RhSn₂Cu₉ (Immm)
functional: r2SCAN
calculated band gap: 0.0 eV

ordered Sn₀.₁₂₅Si₀.₈₇₅ (R3m)
functional: optB86b-vdW
calculated band gap: 0.0 eV

PbCdSnSe3 (P3m1)
functional: HSE06
calculated band gap: 0.6 eV

Si₅C₃Ge₂ (I4̄m2), ε_biax = +1.6% in the (001) plane, all other strains zero
functional: AM05
calculated band gap: 0.0 eV

Al2SbAs (P-4m2), 2 + 2 superlattice
functional: PBEsol
calculated band gap: 1.0 eV

AlP (P4₂/mnm), (100) biaxial strain, ε = -3%
functional: PBEsol
calculated band gap: 1.6 eV
experimental value: unstrained AlP (phase not stated): band gap 2.45 eV (approximate)

MgCd3S2Te2 (Amm2)
functional: PBEsol
calculated band gap: 0.7 eV

SnHf₂S₃Se₃ (P3m1)
functional: LDA
remark: doubtful: the gap is so narrow that the bands may be crossed or inverted
calculated band gap: 0.1 eV

CuAgBa₂ (R3m), (112̄0) biaxial strain, ε = -2%
functional: HISS
calculated band gap: 0.0 eV

Pd₃VSe₄ (P4̄3m), in the VNi₃Se₄ lattice
functional: PBEsol
calculated band gap: 0.0 eV

Pt₂Ti₂GeSi (P4̄m2), (001) biaxial strain, ε = -2.4%
functional: PBEsol
calculated band gap: 0.8 eV

ZnSr₂BaSi₂O₈ (P3̄m1), ε_biax = -2.25% in the (112̄0) plane, all other strains zero
functional: GLLB-SC
calculated band gap: 8.2 eV

CuLaSb (P6₃/mmc)
functional: AM05
calculated band gap: 0.0 eV

SnMoO₄ (P2₁3)
functional: r2SCAN
calculated band gap: 3.2 eV

Co₂LiP₂ (I4/mmm), in the MgCo₂P₂ lattice
functional: LDA
calculated band gap: 0.0 eV

Ga4BP5 (I-4m2)
functional: HSEsol
calculated band gap: 1.3 eV

ordered In₀.₅Al₁.₅O₃ (Cm)
functional: DD-r2SCANH
calculated band gap: 6.9 eV

Fr2LuAgBr6 (Fm-3m)
functional: r2SCAN+D3(BJ)-ATM
calculated band gap: 3.6 eV

Zn₄CsP₃ (P4/mmm), uniaxially strained by +1.2% along [001]
functional: r2SCAN
calculated band gap: 0.4 eV

AlGa₂PAs₂ (I4̄m2), (001) biaxial strain, ε = +1.6%
functional: r2SCAN+D3(BJ)
calculated band gap: 1.6 eV

Sn₃Zn₄GeN₈ (P1), at a pressure of 10 GPa
functional: AM05
calculated band gap: 0.8 eV

WZnN₂ (P6₃/mmc), ε_biax = -2.25% in the (101̄0) plane, all other strains zero
functional: SCAN
calculated band gap: 0.6 eV

BaCN₂ (R3̄m), (0001) biaxial strain, ε = +0.5%
functional: LC-ωPBE
calculated band gap: 9.1 eV

Mg₂Ca₂Sr₂AsP₃ (Cm)
functional: r2SCAN
calculated band gap: 1.4 eV

As4Se2S (R-3m), at 1.5 GPa
functional: HSE06+D3(BJ)
calculated band gap: 0.0 eV

NiYGe₂ (Amm2)
functional: HSE06
calculated band gap: 0.0 eV

Ca₃NP (P6₃/mmc)
functional: evGW@r2SCAN
calculated band gap: 1.4 eV

BiYNa₂O₄ (P2/m)
functional: HSE06
calculated band gap: 3.1 eV

VGe₂ (I4/mmm)
functional: AM05
calculated band gap: 0.0 eV

VTlCs₂Se₄ (I4̄2m), uniaxially strained by -1.5% along [110]
functional: HSE06
calculated band gap: 2.6 eV

BaY (Pmmn)
functional: HSE12s
calculated band gap: 0.0 eV

Ga₃AuSr (I4mm), in the SrNiGa₃ lattice
functional: HSE06
calculated band gap: 0.0 eV